Computed values

Task: estimate the LAK on r²SCAN geometries result for an O atom (bonded to 2 In and 1 Ga at 1.89 to 2.20 Å) in amorphous In-Ga mixed oxide with a molar In-to-Ga ratio of 3:1 (pristine, quenched model 8) (remark: such values missed their lab check; a learned potential made the glass).
Answer: ¹⁷O quadrupolar coupling constant C_Q 4.59 MHz

Q: What does HSE06 on r²SCAN geometries give for an O atom (bonded to 2 In and 2 Zn; 3.67 Å from the defect) at interstitial H (charge -1; as H on metal; nearest metals Zn at 1.6 Å, Zn at 1.7 Å, Zn at 2.7 Å, In at 2.9 Å and Zn at 3.2 Å) in amorphous In-Zn oxide (In:Zn = 1:3) (remark: such values missed their lab check; a learned potential made the glass; usually not the lowest form at this charge; includes a lasting rearrangement of the glass)?
A: The ¹⁷O quadrupolar coupling constant C_Q is 1.70 MHz.

Q: What does r²SCAN with semicore states give for an O atom (bonded to 2 In, 1 Ga and 1 Zn at 1.93 to 2.20 Å) in a-In–Ga–Zn–O with cation ratio In:Ga:Zn = 2:1:2 (pristine, quenched model 7) (remark: such values missed their lab check; a learned potential made the glass)?
A: The ¹⁷O quadrupolar coupling constant C_Q is -3.36 MHz.

Q: What does DFT (r2SCAN) give for an O atom (bonded to 3 In and 1 Ga; 3.98 Å from the defect) at interstitial H (charge +1; as a hydroxyl; nearest metals Ga at 2.5 Å, In at 2.7 Å, In at 2.7 Å, Ga at 2.8 Å and In at 3.1 Å) in amorphous In-Ga mixed oxide with a molar In-to-Ga ratio of 1:1 (remark: such values missed their lab check; a learned potential made the glass)?
A: The ¹⁷O quadrupolar coupling constant C_Q is 1.61 MHz and the electric-field-gradient (EFG) asymmetry η is 0.76.

Q: What does LAK on r²SCAN geometries give for an O atom (bonded to 2 In and 2 Ga; 2.51 Å from the defect) at interstitial H (charge +1; as a hydroxyl; nearest metals Ga at 2.4 Å, Ga at 2.4 Å, Ga at 2.4 Å, In at 2.8 Å and In at 2.9 Å) in amorphous In-Ga mixed oxide with a molar In-to-Ga ratio of 2:1 (remark: such values missed their lab check; a learned potential made the glass)?
A: The ¹⁷O quadrupolar coupling constant C_Q is -1.88 MHz.

Q: What does r²SCAN with semicore states give for an O atom (bonded to 4 In at 2.08 to 2.18 Å) in a-In–Ga–Zn–O with cation ratio In:Ga:Zn = 3:2:1 (pristine, quenched model 8) (remark: such values missed their lab check; a learned potential made the glass)?
A: The ¹⁷O quadrupolar coupling constant C_Q is -1.93 MHz.

Task: estimate the LAK on r²SCAN geometries result for an O atom (bonded to 4 Zn; to 1 In and 3 Zn without the defect; 2.72 Å from the defect) at interstitial H (charge -1; as a hydroxyl; nearest metals Zn at 2.5 Å, Zn at 2.6 Å, Zn at 2.7 Å, Zn at 2.8 Å and Zn at 2.9 Å) in amorphous In-Zn mixed oxide with a molar In-to-Zn ratio of 1:2 (remark: such values missed their lab check; a learned potential made the glass; it may ionize in a larger cell; metals trap two of the electrons, and in HSE06 such forms are almost never as stable as charge +1; includes a lasting rearrangement of the glass; the sign means little, as η is near 1).
Answer: ¹⁷O quadrupolar coupling constant C_Q 3.27 MHz

Task: estimate the LAK on r²SCAN geometries result for an O atom (bonded to 1 In, 2 Ga and 1 Zn; to 1 In and 2 Ga without the defect; 1.97 Å from the defect) at an O vacancy with one H 3.9 Å away (charge -1; as H on metal; the missing O was bonded to 1 In and 2 Ga; the metals nearest to the vacant site are In at 1.4 Å, Ga at 1.7 Å, Zn at 2.2 Å, Ga at 2.8 Å and Zn at 3.6 Å) in a-In–Ga–Zn–O with cation ratio In:Ga:Zn = 1:2:1 (remark: such values missed their lab check; a learned potential made the glass; metals trap two of the electrons, and in HSE06 such forms are almost never as stable as charge +1).
Answer: ¹⁷O quadrupolar coupling constant C_Q 3.42 MHz

Task: estimate the LAK on r²SCAN geometries result for an O atom (bonded to 2 In and 2 Zn at 1.98 to 2.16 Å) in amorphous In-Zn oxide (In:Zn = 1:5) (defect-free, quenched sample 6) (remark: such values missed their lab check; a learned potential made the glass).
Answer: ¹⁷O quadrupolar coupling constant C_Q 4.28 MHz

Q: What does LAK on r²SCAN geometries give for an O atom (bonded to 3 Ga at 1.84 to 1.91 Å) in amorphous Ga-Zn mixed oxide with a molar Ga-to-Zn ratio of 2:1 (pristine, quenched model 8) (remark: such values missed their lab check; a learned potential made the glass)?
A: The ¹⁷O quadrupolar coupling constant C_Q is 4.90 MHz.

Task: estimate the DFT (r2SCAN) result for an O atom (bonded to 3 Ga; 3.84 Å from the defect) at interstitial H (charge -1; as a hydroxyl; nearest metals Ga at 2.4 Å, Ga at 2.5 Å, Ga at 2.7 Å, Ga at 3.3 Å and Ga at 3.3 Å) in non-crystalline Ga₂O₃ (remark: such values missed their lab check; a learned potential made the glass; metals trap two of the electrons; includes a lasting rearrangement of the glass).
Answer: ¹⁷O quadrupolar coupling constant C_Q 6.74 MHz and electric-field-gradient (EFG) asymmetry η 0.32

Q: What does HSE06 on r²SCAN geometries give for an O atom (bonded to 3 In; 1.45 Å from the defect) at interstitial H (charge -1; as a hydroxyl; nearest metals In at 2.5 Å, In at 2.5 Å, Ga at 2.5 Å, Ga at 2.6 Å and In at 2.6 Å) in amorphous In-Ga mixed oxide with a molar In-to-Ga ratio of 1:2 (remark: such values missed their lab check; a learned potential made the glass; metals trap two of the electrons, and in HSE06 such forms are almost never as stable as charge +1)?
A: The ¹⁷O quadrupolar coupling constant C_Q is 4.10 MHz.